freestanding HfO2 membrane with (011) faces and 8 cation layers, derived from the polar oIII polymorph (Pca2_1), polar c axis, +3% in-plane biaxial strain, unpassivated, face labels refer to the polarization before relaxation
functional: r2SCAN+rVV10
remark: not checked against measurements; the film left that phase as it relaxed, and what it became depends on the search
separation of cation layers 7 and 8 (layer 1 at the face with positive polarization charge): 1.034 Å

slab model of the tetragonal Hf0.5Zr0.5O2 (101) surface (P42/nmc, free-standing, 8 cation layers), alternating Hf/Zr planes, 2 F substituting for each of 4 O per 45 Å² per side, indexed to a 3.6 × 3.6 × 5.2 Å cell
functional: r2SCAN+rVV10
remark: not checked against measurements; the film left that phase as it relaxed, and what it became depends on the search
d_7,8 (cation layers numbered from the higher-E_vac surface): 3.201 Å